DFT results

second intermediate in the aqueous oxidation of the Si-Si bond of SiH2(OH)-SiH3 (a cluster model of silicon) by H2O2 with HCl, 3 further explicit waters, etchant at 1 mol/L, its parts already together, multistep oxidation; at this point: adduct by ωB97M-V/SMD//B3LYP-D4 → bond order (Wiberg) of the Si–Si linkage to the departing fragment 0.97, net atomic charge of the silicon centre from intrinsic atomic orbitals 0.81 e, IAO charge q(Si) of the leaving atom 0.36 e
first intermediate in the aqueous cleavage of the Si-Si bond of SiH(NH2)2-SiH3 (a cluster model of silicon-rich nitride) by HF, 3 further explicit waters, etchant at 1 mol/L, associative path; at this point: adduct by ωB97M-V/SMD//B3LYP-D4 → bond order (Wiberg) of the Si–Si linkage to the departing fragment 0.93, net atomic charge of the silicon centre from intrinsic atomic orbitals 1.17 e, IAO charge q(Si) of the leaving atom 0.30 e, Wiberg bond index of the newly formed Si–F bond 0.44